Calculations on an isolated S atom adsorbed on the basal plane of single-layer 1T-SnS2 with GGA-PBEsol (remark: not checked against measurements) yield an adatom binding energy relative to the free atom (negative = bound) of -2.506 eV.
Calculations on an individual Cl atom on the (100) surface of Ta with GGA-PBEsol (remark: not checked against measurements) yield an adatom binding energy relative to the free atom (negative = bound) of -4.831 eV.
With r2SCAN+rVV10, we obtain for an isolated Ru atom adsorbed on the basal plane of single-layer 1T-HfSe2 (remark: this method missed its lab check on metal adatoms) an adatom binding energy relative to the free atom (negative = bound) of -4.346 eV.
Calculations on a single W adatom on the Cu(100) surface alloy with 25 at.% Ti in the outermost layer with GGA-PBEsol (remark: the same calculation in r2SCAN+rVV10 missed its lab check on metal adatoms; the adatom is metastable, as it's lower once it enters or rearranges the surface; the added element's arrangement is assumed) yield an adatom binding energy relative to the free atom (negative = bound) of -5.744 eV.
Calculations on Au single adatom on hydroxylated α-Al2O3 (0001), bridging OH density 15.3 nm⁻² with HSE06+D3(BJ)//r2SCAN+rVV10 (remark: the same calculation in r2SCAN+rVV10 missed its lab check on metal adatoms) yield an adatom binding energy relative to the free atom (negative = bound) of -0.782 eV.
With GGA-PBEsol, we obtain for a single Sn adatom on clean AlN(10-10) (remark: the same calculation in r2SCAN+rVV10 missed its lab check on metal adatoms) an adatom binding energy relative to the free atom (negative = bound) of -3.002 eV.
With RPBE, we obtain for the Co monomer on a monolayer of Rh strained pseudomorphically to Ir(111) (remark: the same calculation in r2SCAN+rVV10 missed its lab check on metal adatoms; the added element's arrangement is assumed) an adatom binding energy relative to the free atom (negative = bound) of -3.183 eV.
With r2SCAN+rVV10, we obtain for a single Na adatom on a bare TiO2 anatase (101) slab (remark: this method missed its lab check on metal adatoms) an adatom binding energy relative to the free atom (negative = bound) of -2.700 eV.
With RPBE, we obtain for an adsorbed Al monomer on compressively strained Mo(110) (3%, biaxial) (remark: the same calculation in r2SCAN+rVV10 missed its lab check on metal adatoms) an adatom binding energy relative to the free atom (negative = bound) of -3.476 eV.
With GGA-PBEsol, we obtain for an individual Au atom on the (110) surface of Rh (remark: the same calculation in r2SCAN+rVV10 missed its lab check on metal adatoms) an adatom binding energy relative to the free atom (negative = bound) of -4.079 eV.
With HSE06+D3(BJ)//r2SCAN+rVV10, we obtain for a single Ta adatom on monolayer WSe2 (remark: the same calculation in r2SCAN+rVV10 missed its lab check on metal adatoms; the adatom is metastable, as it's lower once it enters or rearranges the surface) an adatom binding energy relative to the free atom (negative = bound) of -1.980 eV.
Calculations on an adsorbed Ti monomer on compressively strained W(110) (1.5%, biaxial) with GGA-PBEsol (remark: the same calculation in r2SCAN+rVV10 missed its lab check on metal adatoms) yield an adatom binding energy relative to the free atom (negative = bound) of -5.856 eV.
With rev-vdW-DF2, we obtain for one Fe adatom on the clean monoclinic HfO2(-111) surface (remark: the same calculation in r2SCAN+rVV10 missed its lab check on metal adatoms; the adatom is metastable, as it's lower once it enters or rearranges the surface; functionals disagree on its spin) an adatom binding energy relative to the free atom (negative = bound) of -1.950 eV.
With HSE06+D3(BJ)//r2SCAN+rVV10, we obtain for an isolated Pt adatom on H-terminated 4H-SiC(0001) (one H per topmost Si) (remark: the same calculation in r2SCAN+rVV10 missed its lab check on metal adatoms; it has partly or wholly broken a bond of the surface) an adatom binding energy relative to the free atom (negative = bound) of -4.083 eV.
With HSE06+D3(BJ)//r2SCAN+rVV10, we obtain for a single Ir adatom on monolayer h-BN under 3% of biaxial tension (remark: the same calculation in r2SCAN+rVV10 missed its lab check on metal adatoms; functionals disagree on its spin) an adatom binding energy relative to the free atom (negative = bound) of -0.946 eV.
With r2SCAN+rVV10, we obtain for one Ir atom adsorbed on the Pt(111) slab with an applied equibiaxial tensile strain of 3% (remark: this method missed its lab check on metal adatoms; functionals disagree on its spin; the slab's magnetism may be an artefact) an adatom binding energy relative to the free atom (negative = bound) of -5.647 eV.